- alpha-cristobalite SiO2 (101) surface carrying 4.9 × 10¹⁴ single silanols/cm², band of the bend of OH bonded to Si (the 3rd highest in wavenumber of 3 such; one mode per cell) at the reacting site before the step Ge-O-H* + Hf(NMe2)4 → Ge-O-Hf(NMe2)3* + HNMe2 (earlier: GeCl4 binds at O-H and loses Cl as HCl, then H2O replaces the grafted group's Cl with OH, releasing HCl (three times)), 1.6 nm² cell: r2SCAN+rVV10 band composition (share of the assigned motion) 61 %
- hydroxylated α-Al2O3(0001) (15.3 bridging OH/nm²), band of the wag of CH2 bonded to C and Ru (mixed with the bend of OH bonded to two Al; 2 modes per cell) at the reacting site after the step Ru(dmbd)(CO)3 → Ru(dmbd)(CO)2* + CO (dmbd = 2,3-dimethylbutadiene), 1.4 nm² cell: r2SCAN+rVV10 (remark: the product may have lower forms) band composition (share of the assigned motion) 56 %
- otherwise H-terminated Si(110), band of the Si-C stretch of CH3 bonded to Si (mixed with the wag of SiH2 bonded to C and Si; one mode per cell) at the reacting site after the step SiH3CH3(g) → SiH2CH3* + H* (at two bonded surface atoms (bare Si and bare Si)), 1.3 nm² cell: r2SCAN+rVV10 (remark: the product may have lower forms) band composition (share of the assigned motion) 73 %
- amorphous InGaZnO4 with 6.9 OH per nm², band of the bend of CH bonded to two C and O (mixed with the umbrella of CH3 bonded to C; 2 modes per cell) at the reacting site after the step O-AlMe(OiPr)* + H2O → O-Al(OH)(OiPr)* + CH4 (earlier: AlMe2(OiPr) monomer binds at O-H and loses Me as CH4), 1.2 nm² cell: r2SCAN+rVV10 (remark: one small patch, and a learned potential made the glass; the product may have lower forms) band composition (share of the assigned motion) 52 %
- pristine Ru(0001), band of the bend of CH bonded to two C and Ru (mixed with the antisymmetric deformation of CH3 bonded to C; C-C stretch of C bonded to two C and O; the highest in wavenumber of 4 such; one mode per cell) at the reacting site after the step Cu(acac)2 → Cu(acac)* + acac*, 1.0 nm² cell: r2SCAN+rVV10 (remark: the product may have lower forms) band composition (share of the assigned motion) 29 %
- pristine Mo(110), band of the twist of NH2 bonded to two Mo (mixed with the rock of NH2 bonded to two Mo; wag of NH2 bonded to two Mo; the lower in wavenumber of 2 such; one mode per cell) at the reacting site after the step N2H4 → NH2* + NH2* (N2H4 dissociates at its N-N bond), 1.1 nm² cell: r2SCAN+rVV10 (remark: the product may have lower forms) band composition (share of the assigned motion) 36 %
- hydroxylated monoclinic HfO2(-111), with 2.3 terminal OH and 2.3 bridging OH per nm², band of the wag of CH2 bonded to two C (mixed with the bend of CH bonded to two C and Ru; C-C stretch of CH bonded to two C and Ru; one mode per cell) at the reacting site after the step O-H* + Ru(EtCp)(dmpd) → O-Ru(EtCp)* + Hdmpd (dmpd = 2,4-dimethylpentadienyl), 1.3 nm² cell: r2SCAN+rVV10 (remark: the product may have lower forms) band composition (share of the assigned motion) 31 %
- Ir(111), with a quarter layer of O in fcc hollows (2×2), band of the skeletal bend at CH bonded to two C and Ru (mixed with the C-C stretch of CH bonded to two C and Ru; the highest in wavenumber of 3 such; one mode per cell) at the reacting site after the step Ru(EtCp)2 → C14H17Ru* + H* (Ru(EtCp)2 dissociates at a C-H bond of an ethyl's CH3), 1.0 nm² cell: r2SCAN+rVV10 (remark: the product may have lower forms) band composition (share of the assigned motion) 21 %
- β-Si3N4(0001) (NH2: 6.0 nm⁻², NH: 6.0 nm⁻²), band of the rock of NH2 bonded to two Si (one mode per cell) at the reacting site after the step N-MoCl4* + NH3 → N-MoCl3(NH2)* + HCl (earlier: MoCl5 binds at N-H and loses Cl as HCl; one surface proton had also moved), 1.5 nm² cell: r2SCAN+rVV10 (remark: the product may have lower forms) band composition (share of the assigned motion) 75 %